## Zr–O bond cleavage in Zr(OH)2F-OZr(OH)3 (a cluster model of ZrO2) by OH⁻ in aqueous solution, 3 further explicit waters, etchant at 1 mol/L, hydrolysis
ωB97M-V/C-PCM//B3LYP-D4 results
remark: this method missed its lab check; the change with temperature is unreliable; the metal has fewer neighbors than in many solids, so may react far more easily than its film; the metal may hold too few waters; ωB97M-V's barriers on metals are below measured ones; forms with a further bridge, which can be much lower, were left out
log10 of the per-bond transition state theory rate in s⁻¹ at 80 °C in 1 M etchant: 4.0

## amorphous InGaZnO_x (In/Ga/Zn molar ratio 4/1/1), In atom (bonded to 6 O; 3.59 Å from the defect) at interstitial H (charge -1; as H on metal; nearest metals In at 1.8 Å, In at 2.1 Å, Zn at 3.0 Å, In at 3.1 Å and In at 3.4 Å)
HSE06 on r2SCAN geometries results
remark: such values missed their lab check, which had only other elements; a learned potential made the glass; usually not the lowest form at this charge
C_Q(¹¹⁵In): -212 MHz